Within WC, Si3Ge3P8 (Pm) (remark: doubtful: it includes the strain energy of another functional's geometry) is found to have an E_form of 0.13 eV per atom.
Within PBEsol, orthorhombic zinc tin nitride (Pna21) is found to have an E_form of -0.07 eV per atom.
Within PBEsol, Rb2ZnCoCl6 (P-3m1) is found to have an E_form of -1.34 eV per atom.
Within r2SCAN+D3(BJ), Ga2SeS (Pmn21) (remark: doubtful: it includes the strain energy of another functional's geometry) is found to have an E_form of -0.67 eV per atom.
Within WC, NiFe (P-6m2) is found to have an E_form of 0.01 eV per atom.
Al4NbC4 (P-3m1) was studied in rev-vdW-DF2 (remark: doubtful: it includes the strain energy of another functional's geometry), where its E_form equals -0.24 eV per atom.
Within SCAN, Pb3HfZr2O9 (Cmmm) (remark: doubtful: it includes the strain energy of another functional's geometry) is found to have an E_form of -2.76 eV per atom.
Within PBE+U, CaCrGeO5 (C2/c) is found to have an E_form of -2.49 eV per atom.
Within PBE, CaSe2 (I4/mmm) is found to have an E_form of -1.16 eV per atom.
Within MACE-MPA-0 (machine-learned potential), Cd3Sn5O8 (Imm2) (remark: doubtful: it includes the strain energy of another functional's geometry) is found to have an E_form of -1.20 eV per atom.
Within MACE-MPA-0 (machine-learned potential), AlNi (R-3m) is found to have an E_form of -0.41 eV per atom. Experimentally, AlNi (Pm-3m) has a formation enthalpy of -118 kJ/mol.
Within PW91, Al4PAs3 (Cm) is found to have an E_form of -0.59 eV per atom.
SnSi4C5 (P3m1) was studied in SevenNet-l3i5 (machine-learned potential), where its E_form equals 0.05 eV per atom.
Within LAK, ZnHfP2 (R3m) is found to have an E_form of -0.59 eV per atom.
CoCu2Sn (P4mm) was studied in PW91 (remark: doubtful: it includes the strain energy of another functional's geometry), where its E_form equals 0.18 eV per atom.
lanthanum tantalate (P-4m2) was studied in PBE, where its E_form equals -2.88 eV per atom.
Cd4S2TeSe (P-4m2) was studied in PBEsol, where its E_form equals -0.52 eV per atom.
W3MoS2Te6 (Pm) was studied in r2SCAN+D3(BJ), where its E_form equals -0.34 eV per atom.
Within PBEsol, TiSiC2 (P3m1) (remark: doubtful: it includes the strain energy of another functional's geometry) is found to have an E_form of -0.13 eV per atom.
Within r2SCAN+D3(BJ), HgPbF6 (P4/mmm) is found to have an E_form of -1.78 eV per atom.
HfMoN2 (P3m1) was studied in WC (remark: doubtful: it includes the strain energy of another functional's geometry), where its E_form equals -1.23 eV per atom.
Na3CuO3 (P42/mnm) was studied in PBEsol, where its E_form equals -1.18 eV per atom.
Within PBE, Pt2HgS3 (P-3m1) (remark: doubtful: it includes the strain energy of another functional's geometry) is found to have an E_form of -0.35 eV per atom.
Within MACE-MPA-0 (machine-learned potential), CoRh (P-6m2) is found to have an E_form of 0.05 eV per atom.